DFT results

chromium diphosphide (space group C2/m), (100) surface plane, 10.6 Å thick film; HSE03; work function φ 4.66 eV
BaAgSb (space group I41md), (100) surface, 9.4 Å film; GAM; work function φ 2.99 eV
TiWB2 (space group Pmc21), (010) surface, 4.5 Å film; MS-PBEl; work function φ 4.30 eV
Ba2CuO3 (space group Immm), (100) surface, 7.5 Å film; r2SCAN meta-GGA; work function φ 1.97 eV
Rb3Na2AuSb2 (space group R-3m), (10-10) surface, 8.3 Å film; r2SCAN meta-GGA; work function φ 2.63 eV
La₃Ni₂Ge₂ (space group Immm), (100) surface plane, 10.6 Å thick film; HSE06 hybrid DFT; work function φ 3.10 eV
Ti₄Al₅ (space group I4/mmm), (110) surface plane, 12.2 Å thick film; OFR2; work function φ 4.36 eV
CuTiGe (space group Pnma), (010) surface plane, 7.6 Å thick film; DFT-LDA; work function φ 4.51 eV
Zr₅RuCo₄ (space group P4/mmm), (101) surface plane, 9.3 Å thick film; r2SCAN+rVV10; work function φ 3.99 eV
Nb₂FeGa₃ (space group P6₃/mmc), (101̄0) surface plane, 4.4 Å thick film; HISS; work function φ 4.06 eV
Ta₃TiC₃Si (space group Cm), (010) surface plane, 7.6 Å thick film; HSE03; work function φ 3.68 eV
Mg₄CuO₅ (space group I4/mmm), (110) surface plane, 6.3 Å thick film; DFT (PBEsol) (remark: doubtful); work function φ 3.86 eV